* α-quartz GeO2 (P3121), F on O's site next to interstitial H, charge +1, spin 1/2, about C1 symmetry, nucleus: O with 1 H at 0.99 Å and 2 Ge at 1.83 to 1.94 Å, 1.94 Å from the atom with the most spin: DD-PBE0 on HSE06 geometries (remark: this charge is never the stable one) ¹⁷O isotropic hyperfine coupling constant -164 MHz, ¹⁷O anisotropic HFCC A_aniso (A∥ = A_iso + 2A_aniso) -12.7 MHz, e²qQ/h for ¹⁷O 9.08 MHz, Voronoi atomic spin population ρ 0.087 electrons
* In-Ga-O in the amorphous phase (In:Ga at. ratio 3:1), O atom (of a hydroxyl; neighbours Ga at 2.00 Å (which has 6 O), In at 2.14 Å (6 O); H at 0.979 Å; 0.98 Å from the defect) at interstitial H (charge +1; as a hydroxyl; nearest metals Ga at 2.5 Å, In at 2.5 Å, Ga at 2.7 Å, In at 2.7 Å and Ga at 3.0 Å): r2SCAN meta-GGA (remark: such values missed their lab check; a learned potential made the glass; includes a lasting rearrangement of the glass; the sign means little, as η is near 1) ¹⁷O NMR quadrupolar coupling parameter C_Q 5.59 MHz, asymmetry ηQ of the quadrupole coupling tensor 0.79
* monoclinic hafnium dioxide (P2_1/c, no. 14), Nb–O defect pair (Nb_Hf–O_i), charge 0, spin 1/2, about C1 symmetry, nucleus: O with 2 O at 2.03 to 2.28 Å and 3 Hf at 2.11 to 2.35 Å, part of the defect and with the most spin: HSE06 hybrid DFT (remark: this charge is never the stable one) ¹⁷O isotropic hyperfine coupling constant -57.8 MHz, ¹⁷O anisotropic HFCC A_aniso (A∥ = A_iso + 2A_aniso) -96.3 MHz, e²qQ/h for ¹⁷O -8.60 MHz, asymmetry of the EFG tensor 0.24, Voronoi atomic spin population ρ 0.592 electrons, s-orbital spin population in the atom's PAW sphere 0.011 electrons
* the gas-phase ligand exchange ZrH3F + SiH4 → ZrH4 + SiH3F: collision-limit rate theory on CCSD(T)//ωB97X-D3(BJ) (remark: not checked against measurements; no saddle was found, and the real rate may be far lower) upper limit to log₁₀ k at 100 °C (high-pressure limit, k in cm³ molecule⁻¹ s⁻¹) -27.4, upper limit to log₁₀ k at 200 °C (high-pressure limit, k in cm³ molecule⁻¹ s⁻¹) -23.5, upper limit to log₁₀ k at 300 °C (high-pressure limit, k in cm³ molecule⁻¹ s⁻¹) -21.0, upper limit to log₁₀ k at 400 °C (high-pressure limit, k in cm³ molecule⁻¹ s⁻¹) -19.2